Compound & Symmetry & Case & Method & Remark & Result \\
\hline
BiSbTe3 & - & two-dimensional crystal & AM05 & doubtful & electron affinity χ 4.19 eV \\
orthorhombic magnesium orthostannate & No. 55 & (0 1 0) surface plane, 9.8 Å film & PBEsol & - & γ_surf 1.07 J/m2 \\
CdZnO2 & Cm & - & PBEsol & - & heat of formation -1.21 eV atom⁻¹ \\
In3PAs2 & P3m1 & neutral As-on-In antisite (next to 3 As and 1 P), 24-atom cell, from the pure elements & MACE-MPA-0 (machine-learned potential) & - & formation energy E_f 1.40 eV \\